| formula | symmetry | theory | remark | result |
|---|---|---|---|---|
| copper tin telluride Cu<sub>3</sub>SnTe<sub>4</sub> | I-42m, tetragonal | r2SCAN+rVV10 | - | calculated VBM–CBM gap 0.00 eV |
| 2D heterostructure HfSe<sub>2</sub>/PtSSe | - | r2SCAN+rVV10 with HSE06 band edges | - | CBO (HfSe<sub>2</sub> − PtSSe) -0.827 eV |
| TaB (010) on a NbRuSb (110) substrate | - | r2SCAN+rVV10 with HSE06 band edges | this method failed a lab check: a barrier's change between two metals on one substrate | Φ<sub>Bn</sub> 0.432 eV; Φ<sub>Bp</sub> 0.561 eV |
| film of CsO (010) on Si (111), fit 4 | - | r2SCAN+rVV10 with HSE06 band edges | - | VBO (CsO − Si) -0.233 eV; CBO (CsO − Si) 1.88 eV |